First-principles data

Task: estimate the r2SCAN+SOC result for Pt₈Zr [I4/mmm].
Answer: formation enthalpy -0.51 eV per atom

Task: estimate the DFT (r2SCAN) result for Zr₃B₂ [P4/mbm].
Answer: single-crystal elastic constant C33 218.3 GPa, single-crystal elastic constant C44 94.49 GPa, Hill-averaged Poisson ratio 0.279, longitudinal wave velocity of the polycrystalline aggregate 6.239 km s⁻¹, shear sound speed (polycrystalline) 3.452 km s⁻¹ and θ_D from the mean sound velocity 462.4 K

Task: estimate the r2SCAN+D3(BJ) result for C₂H₅F₆N₂Bi [P2₁/c].
Answer: calculated E_gap 3.53 eV

Task: estimate the DFT (r2SCAN) result for GaBiV₂O₈ [P1̄].
Answer: average electron effective mass 2.31 m_e